DFT results

According to WC, CuSSeTl (space group P-4) (remark: doubtful: it includes the strain energy of another functional's geometry) has an E_form of -0.23 eV/atom.